Computed values

compound	space group	case	method	remark	result
BeHg2Te3	Cmc2_1, #36	-	r²SCAN	-	r2SCAN electronic dielectric constant 10.37
Ba2CuO2Cl	R-3m	wavelength: 248, thickness: 2000, diameter: 80, bias: 5, gap: HSE06, bands: semilocal, electron mobility: 11, permittivity: 11	a photodiode's simulation (drift-diffusion from r2SCAN and HSE06, with an input set by hand)	with an input set by hand	photodiode 3 dB bandwidth 0.95 GHz; quantum efficiency at a wavelength of 248 nm 100 %; efficiency-bandwidth product 0.95 GHz; photodiode saturation current density 80.2 A/cm²
Ni4Y3B4C3	I4/mmm, #139	-	r²SCAN	-	width of the photon-energy range with indefinite permittivity 0.00 eV; C* (CIE L*C*h) 2; CIE L* 76.2; CIELAB red–green component 2; b* -1; minimum plasma energy over polarizations 2.62 eV
RuTa8	I4/mmm, #139	-	r2SCAN+rVV10	-	ΔHf -0.1 eV per atom
GaNbSi	Cmcm, #63	-	r²SCAN	-	twice the first moment of the Eliashberg function α²F(ω) 153 meV²; r2SCAN logarithmically averaged phonon energy ħω_log, with the spin-orbit coupling correction if any 24.6 meV
KSb2Se4	P-1, #2	-	HSE06	-	theoretical direct band gap 2.01 eV
Ag5Te4	I4/m, #87	(110) surface	r2SCAN+rVV10	-	E_vac − EF 5.0 eV
Ba5Sb4	Cmce	-	r²SCAN	-	volume per atom 42 Å^3/atom